{"formula": "EuPtAl2", "sg": "Cmcm", "xc": "MACE-MPA-0 (machine-learned potential)", "enthalpy of formation [eV atom⁻¹]": -0.88}
{"formula": "PX-phase lead titanate", "sg": "I4/m", "case": "at p = 5 GPa", "xc": "HSE", "theoretical band gap Eg [eV]": 3.28}
{"formula": "ordered SnS0.75Te0.25", "sg": "C2/m", "case": "using the Ge4S3Te cell parameters", "xc": "GGA-PBEsol", "density of states within about 0.2 eV of the Fermi energy [states/eV per atom]": 0.074}
{"formula": "CoCuAl", "sg": "P3m1", "xc": "LDA", "density of states within about 0.2 eV of the Fermi energy [states/eV per atom]": 0.711, "spin polarization near the Fermi level [%]": -41.42, "max. atomic spin moment ms [μ_B]": 1.618}
{"formula": "Sr2ZnH6", "sg": "P-3m1", "xc": "mBEEF", "conduction-band effective mass [m_e]": 0.39}
{"formula": "Hf2W7", "sg": "P-3m1", "xc": "SCAN", "remark": "doubtful: it includes the strain energy of another functional's geometry", "enthalpy of formation [eV atom⁻¹]": 0.03}
{"formula": "Hf3Co2Ir2Si5", "sg": "Pmm2", "xc": "MACE-MPA-0 (machine-learned potential)", "remark": "without LO-TO splitting", "top zone-centre optical mode [cm^-1]": 436}
{"formula": "GaAl3N2P2", "sg": "P3m1", "xc": "HSE", "remark": "doubtful: it includes the strain energy of another functional's geometry", "enthalpy of formation [eV atom⁻¹]": -0.59}